DFT results

In2SeS [P-6m2] was studied in r2SCAN+rVV10, where its ΔE_f equals -0.69 eV/atom.
Within GGA-PBE, Sc2InAlN4 [Pmmm] is found to have an electron band mass of 0.28 m_e.
rock-salt PbSe (initial structure: rock salt) was studied in GW (G0W0@PBE), where its theoretical E_gap equals 0.57 eV. Experiment gives it a band gap of 0.26 eV (halite, 298 K).
Within GGA-PBEsol, Ti2GaAl [Pmmm] (+1% biaxial strain parallel to (001)) is found to have a density of states within about 0.2 eV of the Fermi energy of 0.852 states/eV per atom.